Computed values

r2SCAN+rVV10//rev-vdW-DF2 gives gaseous AlC5H12N in the saturated vapor over solid Al2(C5H10N)2H4 (C5H10N has SMILES C1CC[N-]CC1) (molecular crystal, space group P21/c, 2 formula units per primitive cell) (remark: the same calculation in rev-vdW-DF2 missed its lab check on differences between like compounds; melting and decomposition are ignored) a y_i at T_sat(1 Torr) of 1.6e-10. HSE06 on r2SCAN geometries predicts that a Ga atom (bonded to 4 O; 3.39 Å from the defect) at an O vacancy (charge 0; the missing O was bonded to 3 Ga; nearest metals Ga at 1.4 Å, Ga at 1.8 Å, Ga at 2.2 Å, Ga at 3.4 Å and Ga at 3.4 Å) in amorphous In-Ga oxide (In:Ga = 1:5) (remark: such values missed their lab check; a learned potential made the glass) has a ⁷¹Ga quadrupole coupling constant (C_Q) of 17.9 MHz. r2SCAN on r2SCAN+rVV10 geometries gives anatase TiO₂ (101) (bulk I41/amd, free-standing slab, 6 cation layers) (2×1 cell with bare faces: 2 In substituted for Ti, 1 V_O, 39 Å² cell, dopant layer = 2nd cation layer from the surface) (remark: not checked against measurements) a solution energy (taking up bixbyite In2O3 and giving off rutile TiO2) of 1.372 eV per In and a dopant-induced shift in the vacuum-level step ΔE_vac (dopant side minus far side) of -0.49 eV. r2SCAN with half a core hole predicts that an O atom (neighbours Zn at 1.91 Å (which has 4 O), Zn at 1.91 Å (4 O), Zn at 1.96 Å (4 O), Zn at 2.30 Å (5 O); 2.58 Å from the defect) at an O vacancy (charge +2; the missing O was bonded to 1 In and 2 Zn; nearest metals Zn at 2.2 Å, Zn at 2.3 Å, In at 2.4 Å, Zn at 3.1 Å and In at 3.1 Å) in amorphous phase of In-Ga-Zn-O with 2:1:3 cation stoichiometry (broadening = 1 eV, energy calibrated to expt. ZnO peak) (remark: such values missed their lab check; a learned potential made the glass) has a photon energy at which the O K-edge absorption cross section first reaches 0.25 Mb of 530.84 eV, a spectral centroid E_c of the oxygen K-edge absorption in the range 528 to 548 eV of 538.91 eV, an O K-edge XAS peak position (1st of 3 peaks) of 534.8 eV, an E_peak (O K-edge XAS, 2nd of 3 peaks) of 537.0 eV and a hν at O K-edge XAS peak 3 of 3 of 542.2 eV. HSE06-D3(BJ)//r2SCAN+rVV10 with a ωB97M-V cluster correction predicts that the reaction O-Pd(acac)* + HCOOH → O-Pd(O2CH)* + Hacac (co-reactant's ligand exchange; following O-H* + Pd(acac)2 → O-Pd(acac)* + Hacac; the grafted Pd is bonded to one O and one OH of the surface) on hydroxylated α-cristobalite SiO₂(101) (single silanols, 4.9 OH/nm²) (simulation cell of area 1.63 nm²) (remark: not checked against measurements) has an energy change on reactant adsorption (adsorbed minus separated) of -0.85 eV and an energy change on going from infinitely separated reactants to surface-bound products, before any desorb of 0.48 eV. r2SCAN predicts that Re on Ga's site in zinc-blende GaP [F-43m] (in its lowest form at each charge) (remark: not checked against measurements) has a charge-state +1 relaxation volume, Fermi level pinned to the valence band edge of 0.9 Å³, a relaxation volume of the defect with charge +1, electron chemical potential at the CBM of -2.1 Å³, a rate of change of the formation energy with equibiaxial tensile strain in (001), charge +1, Fermi level at the top of the valence band of -6 meV/% and a strain coefficient of the formation energy for uniaxial stress along [110], tension positive, charge state q = +1, E_F = VBM of -3 meV/%. r2SCAN predicts that wurtzite-structure ZnS with 33.3% of its cation sites occupied by Mg (stress-free, single Zn₃₂Mg₁₆S₄₈ special quasirandom structure, collective polarization reversal through the hexagonal-BN-like intermediate) (remark: not checked against measurements) has a polarization switching barrier of 259.8 meV per formula unit and an energy of the polarization-reversed state with respect to the starting state, for a fixed dopant arrangement of 0.1 meV per formula unit. G0W0@ωB97X-D3(BJ)//ωB97X-D3(BJ) predicts that gaseous GeMe3(OSiH3) (name: trimethyl(siloxy)germane) (remark: not checked against measurements) has a vertical ionization energy from occupied level 11 (counted from the HOMO, degenerate levels as one) of 22.3 eV, a vertical ionization energy from occupied level 12 (counted from the HOMO, degenerate levels as one) of 23.2 eV and a vertical ionization energy from occupied level 13 (counted from the HOMO, degenerate levels as one) of 29.7 eV. RPBE//rev-vdW-DF2 gives the reaction CHCCHCHCHCCH* + O* → CHCCHCHCHCC* + OH* on Rh(100) an E_a relative to separately adsorbed reactants of 1.36 eV. r2SCAN molecular dynamics predicts that one impact of a neutral 50 eV Ar atom on Si(100)-(2×1):F with one F per dimer Si atom (incident at 75° from the normal, on a line that passes 0.63 Å from F 1.5 Å above the top and 1.83 Å from F 1.5 Å above the top, slab at 0 K) (remark: not checked against measurements; one trajectory, not a mean) has a lateral kinetic energy of the SiF ejected from the front (as it comes clear) of 0.70 eV. ωB97X-D3(BJ) gives the gas-phase oxygen transfer CuI + N2O → CuOI + N2 a Hirshfeld charge q_Cu in reactant 1 of 0.36 e, a length of the reacting N–O bond in the second reactant of 1.18 Å, a BO_Mayer(N–O) of the reacting bond in reactant 2 of 1.74 and a q(N) (Hirshfeld, reacting atom of reactant 2) of 0.22 e. HSE06 predicts that a vacancy–magnesium defect pair (V_O–Mg_Hf) in o-hafnium(IV) oxide [Pca2₁] (charge -1, spin 1/2, on the O site with 3 Hf at a mean 2.10 Å, about C1 symmetry, nucleus: O with 2 Hf at 2.00 to 2.08 Å and 1 Mg at 2.12 Å, 3.18 Å from the atom with the most spin) (remark: the electron may be partly the host's own) has an a_iso(¹⁷O) of -23.1 MHz, a ¹⁷O anisotropic HFCC A_aniso (A∥ = A_iso + 2A_aniso) of -3.07 MHz, a spin density integrated over the atom's Voronoi cell of 0.041 electrons, a net s-electron spin within the atom's projector augmented-wave sphere of 0.003 electrons and a site-projected net spin of p character (PAW sphere) of 0.014 electrons. r2SCAN predicts that an extra Ni atom in organosilicate glass (SiCOH) with one methyl group to three Si (q = 0 e, averaged over the simulation cells) (remark: the glass is a bond-switching model) has a Bader charge of Ni at the transition state of migration of 0.23 e, a M_tot (migration transition state) of 0.0 Bohr magnetons, a distance between Ni and the closest neighboring atom in the activated state of migration of 1.73 Å and an E_strain of the glass (transition state of migration) of 0.40 eV. HSE06 predicts that a fluorine–aluminum defect pair (F_N–Al_Ga) in GaN (gallium mononitride) (charge +1, spin 1/2, about Cs symmetry, nucleus: N with 4 Ga at 1.94 Å, 1.94 Å from the atom with the most spin) (remark: this charge is never the stable one) has an a_iso(¹⁴N) of 31.9 MHz, a dipolar hyperfine coupling T of ¹⁴N (A∥ = A_iso + 2T) of 3.58 MHz, a ¹⁴N quadrupole coupling constant e²qQ/h of -0.11 MHz, a η_Q of 0.48, a spin density integrated over the atom's Voronoi cell of 0.078 electrons and a net s-electron spin within the atom's projector augmented-wave sphere of 0.011 electrons. HSE06 on r2SCAN geometries gives Pmc21 MgZnO₂ doped with 1.3×10^21 cm^-3 In on Mg sites (6.25% substitution) (ordered alloy phase, periodic dopants in the neutral charge state, undoped r2SCAN lattice vectors, spin-orbit effects omitted) (remark: this method missed its lab check) a calculated host band gap change from the same number of free electrons alone (jellium countercharge, no dopant atoms) of -0.164 eV, an optical gap widening in a charged cell of the undoped host with as many extra electrons and a uniform positive background of 0.994 eV, an optical effective mass of the undoped host with the same number of electrons added in a jellium background of 0.473 m₀ and a Drude plasma frequency of the pristine host with the same electron concentration and a uniform compensating background of 1.96 eV. LAK on r2SCAN geometries predicts that a Ga atom (bonded to 5 O; 3.50 Å from the defect) at interstitial H (charge -1; as a hydroxyl; nearest metals Zn at 2.3 Å, Zn at 2.4 Å, Zn at 2.6 Å, Ga at 2.8 Å and Ga at 3.5 Å) in amorphous In-Ga-Zn oxide (In:Ga:Zn = 1:2:1) (remark: such values missed their lab check; a learned potential made the glass; metals trap two of the electrons, and in HSE06 such forms are almost never as stable as charge +1; includes a lasting rearrangement of the glass) has a ⁷¹Ga quadrupole coupling constant (C_Q) of -18.4 MHz. ωB97M-V/C-PCM//B3LYP-D4 gives HO₂⁻-mediated oxidation of the Si-Si bond of SiF₃-Si(GeH₃)₃ (cluster model for SiGe) in water (3 further explicit waters, etchant at 1 mol/L, a second alternative to the lowest path found, multistep oxidation) (remark: this method missed its lab check; rough, as a constrained structure stands in for a saddle) a Gibbs free energy barrier at 25 °C (largest rise from the reactants or any preceding minimum) of 78.6 kJ mol⁻¹. r2SCAN on r2SCAN+rVV10 geometries gives a C atom (bonded to N and 2 C, and to La of the surface) of intact adsorbed aniline on bare hexagonal La2O3(0001) (coverage 0.83 per nm²) (remark: a little less sure, as it converged slowly) a QTAIM charge of C in the presence of the core hole, including the hole's charge of -0.82 e and an extra electrons in the adsorbate's Bader volumes with the core hole relative to the ground state (overestimate of charge transfer) of 0.16. rev-vdW-DF2 predicts that an ordered monolayer of the amine C8H19N (R-NH2 → RNH2*, R = octyl) on bare Au(111) substrate (Γ = 4.58 molecules nm⁻², 1/cell) (remark: this kind of calculation missed its lab check; such changes were mostly too negative; without the herringbone reconstruction) has a ΔΦ of -2.77 eV. r2SCAN gives a Ga atom (with a share of the trapped electrons; neighbours O at 1.88, 1.90 and 1.91 Å; nearest metal Ga at 2.56 Å; 1.63 Å from the defect) at an O vacancy with one H 2.8 Å away (charge -1; as H on metal; the missing O was bonded to 2 Ga and 2 Zn; the metals nearest to the vacant site are Ga at 1.5 Å, Ga at 1.6 Å, Zn at 2.5 Å, Zn at 2.8 Å and Ga at 3.6 Å) in amorphous InGaZnO4 of low density (5.24 g/cm³) (remark: a learned potential made the glass; metals trap two of the electrons, and in HSE06 such forms are almost never as stable as charge +1) a defect-induced increase in the s-electron population of the atom's sphere of 0.07. r2SCAN predicts that O_i in a-In-Ga-Zn-O (In:Ga:Zn = 3:2:1) (site hosting a peroxide anion at net defect charge 0, cation–O distances 1.88 Å (Ga) and 2.26 Å (In) for one atom, 2.10 and 2.24 Å (both In) for the other) (remark: a learned potential made the glass; not checked against measurements, and a related check on crystals missed; a single hole may be bound too weakly; one site in one model) has a U_eff of -0.20 eV. HISS gives N_O near the Al₂O₃/Al₀.₂₅Ga₀.₇₅N(0001) interface (a-Al₂O₃/Al₀.₂₅Ga₀.₇₅N(0001̄) N-face, interface 2, 2.9 Å into the a-Al₂O₃, site bonded to 3 Al) (remark: one site in one model; the same calculation in HSE06 missed its lab check) a trap energy E_T − E_V for the 0/-1 transition, with respect to the Al₀.₂₅Ga₀.₇₅N valence band of 2.40 eV. r2SCAN+rVV10//rev-vdW-DF2 predicts that the reaction cyclo[CH2CH2CHCHCH]* → CpH* + H* on Al/Cu-terminated η2-CuAl(001) (axes b < c < a) (remark: not checked against measurements) has an energy change of the surface reaction, each species adsorbed on its own of 0.11 eV. PBE0-D3(BJ)/SMD//B3LYP-D4 predicts that the aqueous cleavage of the Si-O bond of Si(OSiH3)F2-OSiH3 (a cluster model of SiO2) by F⁻ (1 further explicit water, etchant at 1 mol/L, associative path) (remark: this method missed its lab check; the change with temperature is unreliable; with so few waters the barrier may be far off) has a base-10 logarithm of the per-bond Eyring rate in s⁻¹ at 80 °C and an etchant concentration of 1 mol L⁻¹ of 0.1.